DFT results

Crystal & Space group & Case & Theory & Remark & Formation enthalpy [eV] \\
\hline
Y2Pd3AgAl4 & P-4m2 & neutral Pd vacancy (4-fold site), 30-atom cell, from the pure elements & HSE06 hybrid DFT & doubtful: it includes the strain energy of another functional's geometry & 2.60 \\
Ir5AuZn6 & Immm & neutral Au-on-Ir antisite (site 3 of 3), 24-atom cell, from the pure elements & r2SCAN meta-GGA & - & -0.12 \\
Hf2Ti6C5 & Cm & neutral Hf vacancy (3-fold site), 26-atom cell, from the pure elements & DFT-LDA & doubtful: it includes the strain energy of another functional's geometry & 4.97 \\
IrAl$_{2}$O$_{6}$ & P4$_{2}$/mnm, no. 136 & neutral vacancy on the oxygen sublattice (site 2 of 2), 36-atom supercell, referenced to the pure elements & BLYP & doubtful: it includes the strain energy of another functional's geometry & 2.36 \\
In$_{6}$N$_{5}$As & P3m1, no. 156 & neutral vacancy on the nitrogen sublattice (site 2 of 5), 36-atom supercell, referenced to the pure elements & HSE06 hybrid DFT & doubtful: it includes the strain energy of another functional's geometry & 1.98 \\
RaCoO$_{6}$At & P312, no. 149 & neutral interstitial astatine, 27-atom supercell, referenced to the pure elements & r2SCAN-L & doubtful: it includes the strain energy of another functional's geometry & 3.35 \\
C15 PuIr$_{2}$ & - & neutral vacancy on the plutonium sublattice, supercell size: 24 atoms, chemical potential limit: Pu-rich & DFT (PBEsol) & - & 3.64 \\
Rh$_{2}$Pd$_{7}$ & P$\bar{3}$1m, no. 162 & neutral rhodium-on-palladium antisite defect (next to 6 Pd and 6 Rh), supercell size: 27 atoms, chemical potential limit: Pd-rich & HSE06 hybrid DFT & doubtful: it includes the strain energy of another functional's geometry & -0.19 \\
PdAu$_{4}$In$_{2}$ & Cmmm, no. 65 & neutral vacancy on the gold sublattice (site 1 of 2), 28-atom supercell, referenced to the pure elements & MACE-MPA-0 (machine-learned potential) & - & 0.59 \\
HfPtPd$_{2}$Te$_{8}$ & P3m1, no. 156 & neutral interstitial palladium, 36-atom supercell, referenced to the pure elements & r2SCAN meta-GGA & - & -0.11 \\
Sc2In3Ga3N8 & Cm & neutral Sc vacancy (site 2 of 2), 32-atom cell, from the pure elements & MACE-MPA-0 (machine-learned potential) & doubtful: the cell, or its vacuum, may be too small for this result & 7.79 \\
MgMnBi$_{2}$S$_{4}$Cl$_{2}$ & C2/m, no. 12 & neutral vacancy on the sulfur sublattice (4-fold site), 30-atom supercell, referenced to the pure elements & DFT (PBEsol) & not the ground state & 2.07 \\
K$_{2}$Na$_{2}$SSe & P4mm, no. 99 & neutral interstitial potassium, 24-atom supercell, referenced to the pure elements & r2SCAN+D4 & - & 2.25 \\
Ta$_{3}$Mo$_{5}$ & P4/mmm, no. 123 & neutral vacancy on the molybdenum sublattice (next to 2 Mo and 6 Ta), supercell size: 32 atoms, chemical potential limit: Ta-rich & DFT (PBEsol) & - & 3.38 \\
Ba$_{2}$GaAl$_{4}$Si$_{3}$ & P$\bar{4}$m2, no. 115 & neutral vacancy on the barium sublattice, 30-atom supercell, referenced to the pure elements & r2SCAN+SOC & doubtful: it includes the strain energy of another functional's geometry & 2.38 \\
PtPd$_{14}$Bi & Amm2, no. 38 & neutral vacancy on the palladium sublattice (site 6 of 7), 32-atom supercell, referenced to the pure elements & DFT (PBEsol) & - & 0.81 \\
BaScCuTe3 & Cmcm & neutral Sc interstitial, 36-atom cell, from the pure elements & r2SCAN+D3(BJ) & - & 1.76 \\
TaNbN2 & P-3m1 & neutral N vacancy, 36-atom cell, from the pure elements & MS-PBEl & doubtful: it includes the strain energy of another functional's geometry & 3.41 \\
Ge$_{7}$SSe$_{5}$Te & Cm, no. 8 & neutral interstitial germanium, 42-atom supercell, referenced to the pure elements & r2SCAN meta-GGA & doubtful: it includes the strain energy of another functional's geometry & 2.47 \\
InAl$_{4}$P$_{2}$As$_{3}$ & Cm, no. 8 & neutral vacancy on the aluminum sublattice (site 2 of 4), 30-atom supercell, referenced to the pure elements & r2SCAN meta-GGA & - & 4.95 \\
MgSc$_{2}$Pd$_{3}$ & P4/mmm, no. 123 & neutral vacancy on the palladium sublattice (next to 6 Pd and 8 Sc), 24-atom supercell, referenced to the pure elements & PET-OMAD-S (machine-learned potential) & - & 2.21 \\
In$_{3}$GaAs$_{3}$Sb & Amm2, no. 38 & neutral vacancy on the indium sublattice (next to 4 As), 32-atom supercell, referenced to the pure elements & r2SCAN meta-GGA & - & 3.70 \\
Cs$_{2}$BaSn$_{2}$Te$_{4}$ & C2/m, no. 12 & neutral vacancy on the cesium sublattice, 27-atom supercell, referenced to the pure elements & r2SCAN meta-GGA & - & 2.73 \\
ScIn$_{6}$GaN$_{8}$ & C2/m, no. 12 & neutral vacancy on the indium sublattice (site 1 of 3), 32-atom supercell, referenced to the pure elements & optB88-vdW & doubtful: it includes the strain energy of another functional's geometry & 4.24 \\